SG4 predicts that Al₃B₃As₄Sb₂ in P3m1 (-0.75% equibiaxial strain in (0001)) has an elastic strain energy of 1.190 meV atom⁻¹ and a mean in-plane normal stress in the tension-positive convention of -1.259 GPa.
SG4 gives LiSrP in P-6m2 (-1.2% equibiaxial strain in (11-20)) an elastic strain energy of 2.353 meV atom⁻¹ and a mean in-plane normal stress in the tension-positive convention of -1.359 GPa.
r2SCAN+D4 predicts that CdZn5S4Se2 in P3m1 (+3.38% shear strain between [11-20] and [1-100]) has an elastic strain energy of 2.175 meV atom⁻¹ and a tangential stress of 0.972 GPa.
PET-OMat-S (machine-learned potential) predicts that chalcostibite copper antimony disulphide (+0.5% strain applied along the [001] axis) has an elastic strain energy of 0.071 meV atom⁻¹ and a σ_uniaxial (tensile > 0) of 0.227 GPa.
DFT (r2SCAN) predicts that ZnWO4 in P2/c (-2% uniaxial strain along [010]) has an elastic strain energy of 2.148 meV atom⁻¹ and a σ_uniaxial (tensile > 0) of -3.194 GPa.
DFT (r2SCAN) predicts that Ba4As2HBr in R-3m (+3% biaxial strain in the (0001) plane) has an elastic strain energy of 7.538 meV atom⁻¹ and a mean in-plane normal stress in the tension-positive convention of 1.050 GPa.
DFT (r2SCAN) predicts that YNbN2 in P63/mmc (+3% biaxial strain in the (0001) plane) has an elastic strain energy of 34.18 meV atom⁻¹ and a mean in-plane normal stress in the tension-positive convention of 14.40 GPa.
DFT-PBEsol gives HfTiRuPtSb₂ in Cc (under uniaxial strain of +2.4% in the [010] direction, other dimensions fixed) an elastic strain energy of 8.329 meV atom⁻¹ and a σ_uniaxial (tensile > 0) of 5.492 GPa.
r2SCAN+D3(BJ)-ATM gives In5Ga2P5As2 in R3m (+1.5% biaxial strain in the (0001) plane) an elastic strain energy of 5.002 meV atom⁻¹ and a mean in-plane normal stress in the tension-positive convention of 2.121 GPa.
DFT-PBEsol gives Mg2SSe in R-3m (-3% biaxial strain in the (0001) plane) an elastic strain energy of 18.26 meV atom⁻¹ and a mean in-plane normal stress in the tension-positive convention of -5.130 GPa.
DFT (r2SCAN) gives ScGaAlN₃ in Imm2 (-1% equibiaxial strain in (001)) an elastic strain energy of 3.519 meV atom⁻¹ and a mean in-plane normal stress in the tension-positive convention of -5.594 GPa.
PET-MAD-S 1.6+D3(BJ) (machine-learned potential) gives Sr₂RuH₆ in Fm-3m (+2% equibiaxial strain in (001)) an elastic strain energy of 3.738 meV atom⁻¹ and a mean in-plane normal stress in the tension-positive convention of 2.445 GPa.